Compound & Space group & System & Theory & V$_{RPBE}$ [Å^3/atom] & RPBE formation energy [eV/atom] \\
\hline
NbSc$_2$LiC$_2$ & P6$_3$/mmc, no. 194 & compare: elements & RPBE & 16.59 & -0.439 \\